Simulation summary

Ni3CoPt4Mn (Imm2, No. 44), +2% biaxial strain in the (001) plane / PBEsol+DMFT / largest lasting moment of a d shell in the paramagnet: 3.636 μB / largest instantaneous moment of a d shell: 3.792 μB
Al4NiCoRh2 (P4/mmm, No. 123) / DFT (LDA) (remark: doubtful: it includes the strain energy of another functional's geometry) / energy of formation: -0.86 eV/atom
TaMo (Fd-3m) / DFT-PBEsol / Poisson's ratio (Hill average): 0.364 / longitudinal speed of sound in a polycrystal: 4.924 km/s / transverse speed of sound in a polycrystal: 2.275 km/s / elastic Debye temperature: 300.7 K
Mg2C3 (Pnnm), +1% biaxial strain in the (001) plane / DFT-r2SCAN (remark: doubtful) / hole mass (harmonic mean over directions): 1.232 m_e
AuCaBa6 (I4/mmm, No. 139) / DFT-HSE06 / volume: 54.3 Å³/atom
wurtzite MgS (P63mc) / G0W0+BSE / refractive index at 589 nm with excitons: 2.141; vs lab value: MgS (B1, Fm-3m): refractive index = 2.271 (at 589 nm)
Rh3PO7 (R3m) / optB88-vdW (remark: doubtful: the average over energy may be far from the value at the Fermi level itself, and can even change the other way) / density of states within about 0.4 eV of the Fermi level: 0.510 states/eV per atom
C10H4I2N4S4 (P21/c, No. 14) / TM / hole mass (harmonic mean over directions): 0.880 m_e
HgS (R3m, No. 160), on the lattice of CdS / PET-OMat-S (machine-learned potential) / shear modulus (Hill average): 16.81 GPa / Young's modulus (Hill average): 45.95 GPa / elastic constant C11: 81.17 GPa / elastic constant C12: 48.11 GPa / elastic constant C13: 42.17 GPa / elastic constant C33: 91.30 GPa
Ge6S3Se2Te (Cm, No. 8), +1.2% biaxial strain in the (001) plane / DFT-PBEsol / energy relative to the unstrained cell: 2.173 meV/atom / mean in-plane stress, positive in tension: 1.470 GPa
PtSSe (P3m1, No. 156), +3% biaxial strain in the (0001) plane, other dimensions held / rev-vdW-DF2 / density of states within about 0.4 eV of the Fermi level: 0.245 states/eV per atom / energy relative to the unstrained cell: 24.54 meV/atom / mean in-plane stress, positive in tension: 6.513 GPa
Cu2AgNi (P2/m, No. 10), +2% biaxial strain in the (100) plane, other dimensions held / DFT-HSE06 / density of states within about 0.2 eV of the Fermi level: 0.285 states/eV per atom / mean Fermi velocity: 9.058 10⁵ m/s
ordered CsCd0.5Zn0.5F3 (P4/mmm, No. 123), P4/mmm order with 33% unlike pairs / MACE-MPA-0 (machine-learned potential) / energy relative to the Fm-3m order: 9.480 meV/atom
LaNa3Cl6 (R3, No. 146) / DFT-PBEsol / volume: 27.1 Å³/atom
CH3N3O2S (P-1, No. 2), +3% uniaxial strain along [001], other dimensions held / HSE06+D3 / mean electron mass: 5.49 m_e
SnHgS2 (Amm2, No. 38) / r2SCAN+rVV10 / density: 7.021 g/cm³ / mean distance to the nearest neighbour: 2.686 Å / lattice constant a: 3.946 Å / lattice constant b: 3.808 Å / lattice constant c: 12.07 Å / mean distance from the Hg site to its 5 nearest neighbours: 2.797 Å
Ir2CoNi13 (P4/mmm, No. 123) / DFT-PBEsol (remark: doubtful: the cell is unstable against strain in DFT) / elastic constant C11: 175.6 GPa / elastic constant C12: 296.1 GPa / elastic constant C13: 218.1 GPa / elastic constant C33: 336.8 GPa / elastic constant C44: 156.6 GPa
ordered AlP0.25Sb0.75 (R3m, No. 160) / BLYP / volume: 29.3 Å³/atom
Au3V (Pm-3m, No. 221), on the lattice of VRh3 / DFT-PBEsol / net moment: 0.86 μB/atom
Cl (Cmce), at 1.5 GPa / HSE06+D3 / longest distance from Cl to its first shell of neighbours: 1.970 Å / change in volume: -17.57 %
Cu7Au (P-6m2) / GFN1-xTB (tight binding) / volume: 14.6 Å³/atom
MnP-type MoAs, -2% biaxial strain in the (001) plane / DFT-r2SCAN / volume: 15.9 Å³/atom
CoIrOs4Si2 (P-4m2, No. 115), on the lattice of Mo4IrCoSi2 / DFT (LDA) / density of states within about 0.2 eV of the Fermi level: 1.191 states/eV per atom / spin polarisation near the Fermi level: -17.06 % / largest spin moment on one atom: 1.112 μB / magnetocrystalline anisotropy (positive for an easy axis): -0.177 meV/atom / magnetocrystalline anisotropy per volume (positive for an easy axis): -2.114 MJ/m³ / orbital moment of the most magnetic element: 0.062 μB
ordered Ba0.5Sr0.5HBr2 (P1, No. 1), P1 order with 67% unlike pairs / DFT (LDA) (remark: doubtful: it includes the strain energy of another functional's geometry) / energy relative to the Pm order: 2.349 meV/atom
SrLiBi (P-6m2) / DFT-HSE06 / energy of formation: -0.87 eV/atom
Ag7Ru (I4/mmm, No. 139) / DFT-PBEsol / longitudinal speed of sound in a polycrystal: 4.036 km/s / transverse speed of sound in a polycrystal: 1.806 km/s / elastic Debye temperature: 239.6 K
MgLi2I4 (Cmmm, No. 65) / DFT-PBEsol / shear modulus (Hill average): 12.12 GPa / Young's modulus (Hill average): 29.82 GPa / Poisson's ratio (Hill average): 0.230 / longitudinal speed of sound in a polycrystal: 2.809 km/s / transverse speed of sound in a polycrystal: 1.663 km/s
PtZrSSe3 (Pm, No. 6) / rVV10 / energy of formation: -0.83 eV/atom
NiFe3O6 (Cmmm), -4.5% uniaxial strain along [001] / DFT-r2SCAN / volume: 10.0 Å³/atom
PtNp (Cmcm, No. 63), +3% biaxial strain in the (001) plane / PET-OMat-S (machine-learned potential) / energy relative to the unstrained cell: 7.480 meV/atom / mean in-plane stress, positive in tension: 1.970 GPa
BeNa2F4 (I-42m) / TASK / hole mass (harmonic mean over directions): 4.572 m_e
CoNi3Si8 (Cmmm), +0.75% biaxial strain in the (010) plane / DFT-r2SCAN / volume: 12.8 Å³/atom